Simulation summary

| crystal | symmetry | functional | remark | result |
|---|---|---|---|---|
| Ba(OH)₂·H₂O | Pmc2₁ | r2SCAN+rVV10 | - | self-trapped hole (STH) binding energy 0.92 eV; ε_STH − ε_VBM 2.39 eV |
| zinc pyrophosphate (Zn₂P₂O₇) | C2/c | r2SCAN | - | self-trapped hole (STH) binding energy 0.69 eV; ε_STH − ε_VBM 2.42 eV |
| Hf(HPO₃)₂ | P3̄m1 | r2SCAN+rVV10 | - | self-trapped hole (STH) binding energy 0.47 eV; ε_STH − ε_VBM 1.70 eV |
| Lu₂ScO₃Cl₃ | C2/m | r2SCAN+rVV10 | - | self-trapped hole (STH) binding energy 0.39 eV; ε_STH − ε_VBM 1.52 eV |
| CsY₂CuO₄ | P6̄m2 | r2SCAN+rVV10 | - | self-trapped hole (STH) binding energy 0.23 eV; ε_STH − ε_VBM 0.91 eV |
| LiGeBr₃ | R3̄ | r2SCAN+rVV10 | - | self-trapped hole (STH) binding energy 0.51 eV; ε_STH − ε_VBM 1.42 eV |
| 9R perovskite barium metasilicate | - | r2SCAN | - | self-trapped hole (STH) binding energy 0.55 eV; ε_STH − ε_VBM 2.00 eV |
| MgSO4·H2O | C2/c | r2SCAN | - | self-trapped hole (STH) binding energy 0.90 eV; ε_STH − ε_VBM 2.27 eV |
| monoclinic Pb3(PO4)2 | C2/c | r2SCAN+rVV10 | - | self-trapped hole (STH) binding energy 0.65 eV; ε_STH − ε_VBM 1.77 eV |
| lanthanum oxyhydroxide (LaO(OH)) | Pnma | r2SCAN+rVV10 | - | self-trapped hole (STH) binding energy 0.56 eV; ε_STH − ε_VBM 1.93 eV |
| orthorhombic bismuth metasilicate | Cmc2₁ | r2SCAN | - | self-trapped hole (STH) binding energy 0.32 eV; ε_STH − ε_VBM 1.11 eV |
| ordered Na₀.₅Li₀.₅ScO₂ | R3̄m | r2SCAN | - | self-trapped hole (STH) binding energy 0.48 eV; ε_STH − ε_VBM 1.50 eV |
| ordered Ga₀.₅Al₁.₅O₃ | R3 | r2SCAN | - | self-trapped hole (STH) binding energy 0.82 eV; ε_STH − ε_VBM 2.33 eV |
| Cs₃ScICl₅ | C2/c | r2SCAN+rVV10 | - | self-trapped hole (STH) binding energy 0.96 eV; ε_STH − ε_VBM 2.13 eV |
| CuBe₂O₂F | R3̄m | r2SCAN | no self-trapped carrier was found | self-trapped hole (STH) binding energy 0.00 eV |
| ordered CsI₀.₂₅Br₀.₇₅ | P4/mmm | r2SCAN+rVV10 | - | self-trapped hole (STH) binding energy 0.54 eV; ε_STH − ε_VBM 1.77 eV; hole polaron migration barrier 0.13 eV |
| diaspore (aluminum oxyhydroxide) | - | r2SCAN+rVV10 | - | self-trapped hole (STH) binding energy 0.83 eV; ε_STH − ε_VBM 2.47 eV |
| YAP (yttrium orthoaluminate) | - | r2SCAN | - | self-trapped hole (STH) binding energy 0.50 eV; ε_STH − ε_VBM 1.75 eV |
| Sr₃Sc₂O₅Cl₂ | I4/mmm | r2SCAN+rVV10 | - | self-trapped hole (STH) binding energy 0.57 eV; ε_STH − ε_VBM 1.81 eV |
| BaBiO₂I | Cmcm | r2SCAN | - | self-trapped hole (STH) binding energy 0.27 eV; ε_STH − ε_VBM 0.79 eV |
| Al₃BO₆ | Pnma | r2SCAN | - | self-trapped hole (STH) binding energy 0.87 eV; ε_STH − ε_VBM 2.26 eV |
| BaBr₂·2H₂O | P4/nmm | r2SCAN+rVV10 | - | self-trapped hole (STH) binding energy 0.98 eV; ε_STH − ε_VBM 2.53 eV |
| cesium dichloroiodide (CsICl₂) | R3̄m | r2SCAN+rVV10 | - | self-trapped hole (STH) binding energy 0.30 eV; ε_STH − ε_VBM 0.89 eV |
| Sr4Ti3GeO12 | Im-3m | r2SCAN | - | self-trapped hole (STH) binding energy 0.28 eV; ε_STH − ε_VBM 1.19 eV |
| elpasolite CLLC | Fm3̄m | r2SCAN+rVV10 | - | self-trapped hole (STH) binding energy 0.89 eV; ε_STH − ε_VBM 2.91 eV |
| X2-scandium oxyorthosilicate | - | r2SCAN | - | self-trapped hole (STH) binding energy 0.93 eV; ε_STH − ε_VBM 2.34 eV |
| antifluorite lithium oxide | - | r2SCAN | - | self-trapped hole (STH) binding energy 0.48 eV; ε_STH − ε_VBM 1.34 eV |
| PbSb2F12 | P-1 | r2SCAN+rVV10 | - | self-trapped hole (STH) binding energy 1.62 eV; ε_STH − ε_VBM 4.48 eV |
| minrecordite CaZn(CO₃)₂ | - | r2SCAN | - | self-trapped hole (STH) binding energy 0.78 eV; ε_STH − ε_VBM 1.93 eV |
| AlHF₂ | P1̄ | r2SCAN+rVV10 | - | self-trapped hole (STH) binding energy 1.27 eV; ε_STH − ε_VBM 3.97 eV |
| CaSn(BO3)2 | R-3 | r2SCAN | - | self-trapped hole (STH) binding energy 0.75 eV; ε_STH − ε_VBM 2.01 eV |
| Cs₃MgICl₄ | I4/mcm | r2SCAN+rVV10 | - | self-trapped hole (STH) binding energy 0.62 eV; ε_STH − ε_VBM 1.27 eV |